crystal & space group & functional & average Ni-site bond length (13 nearest neighbors) [angstrom] \\
\hline
Co₂HfNiSi₄ & Pm, no. 6 & DFT (PBE) & 2.791 \\